Calculations on P substituting for Si in atomic layer 1 of the interface between amorphous Ti0.50Si0.50 and Si (site 3, coordinated by 4 Ti and 2 Si, sample 7) with HSE06+SOC yield a segregation energy E_seg from the bulk of -1.42 eV and a ΦBn shift of -0.06 eV.

With r2SCAN (CP2K, on a learned potential's structure, mesh ang: 28, transmission mesh ang: 130), we obtain for a Σ9(114) grain boundary in Mo with C in hole 1 a grain boundary specific resistivity of 1.024 fΩ m².

Calculations on oxygen on two atomic layers of palladium supported on the (111) face of platinum (strain +2.2%) with the mean of r2SCAN and BEEF-vdW yield an adsorption energy ΔE_O at θ = 1/4 ML of -1.42 eV, an adsorption energy of oxygen on increasing the coverage from 1/4 to 1/2 ML of -0.83 eV, an E_ads(O) from 1/2 to 1 ML of 0.33 eV, an adsorption-induced work-function shift ΔΦ at θ = 1/4 ML of 0.52 eV, a ν(O–surface) at 1/4 ML coverage of 405 1/cm and a layer inversion energy for the two outermost layers under adsorbed oxygen of 0.00 eV atom⁻¹.

Calculations on substitutional B at the Ge site with 6 Ti and 2 Si neighbours (site 11) in the amorphous layer of the a-Ti0.50(Si,Ge)0.50/Si0.5Ge0.5 contact (sample 10) with r2SCAN yield a volume increase due to the dopant of -10.8 Å³, a residual energy (dopant removed) of 0.25 eV and a size of the volume change retained after the dopant is taken out of 2.4 Å³.

Calculations on a Σ13(320) grain boundary in Cu with PET-MAD (a learned potential, grain ang: 24, relaxed ang: 16) yield a γGB of 0.824 J/m² and a grain-boundary free volume of 0.218 Å.

Calculations on the reaction of HF with H3Si-OCH3 with CCSD(T) (PySCF, jul-cc-pV(D+d)Z) yield an energy barrier of 0.608 eV.

With the mean of r2SCAN and BEEF-vdW, we obtain for atomic oxygen on the Tc monolayer supported on Pd(111) an adsorption energy ΔE_O at θ = 1/4 ML of -3.91 eV, an adsorption energy of oxygen on increasing the coverage from 1/4 to 1/2 ML of -3.47 eV and a layer inversion energy for the two outermost layers under adsorbed oxygen of 0.73 eV atom⁻¹.

Calculations on a Σ7(123) grain boundary in Mo with a vacancy at the loose site in a 2-fold supercell with r2SCAN (our DFT code, on a learned potential's structure) yield a grain boundary specific resistivity of 0.861 fΩ m².

Calculations on Cl2HSi–Cl bond insertion by SiHCl with MP2 (PySCF) yield a binding energy Eb of the complex of 19.60 kJ/mol.

With HSE06 (VASP, on a learned potential's structure, mesh: 2), we obtain for Si hopping along Si³⁺-Ge(for O)-Si⁴⁺ at a Si(001)/SiO2 interface, model A (across 2: Si-O-Si 124°) a ΔE of the hop of 1.44 eV.

With HSE06 (VASP, on a learned potential's structure), we obtain for N migration along the Si⁰–Si²⁺–O path at the Si(111)/SiO2 interface (model B, entry 20, Si–Si bond length 2.34 Å, Si–O–Si bond angle 134°) a migration barrier of 4.24 eV.

Calculations on Cu Σ9(221) GB + O_i (site 1) + S_Cu (tight site) with r2SCAN (our DFT code, on a learned potential's structure, mesh ang: 32) yield an E_seg per defect of -0.77 eV.